compound; functional; segregation energy per point defect [eV]; GB expansion eGB [angstrom]
P-doped Ir Σ3(112) GB (substitution at the open site, 2-fold cell); PET-MAD (a learned potential); -0.394; 0.626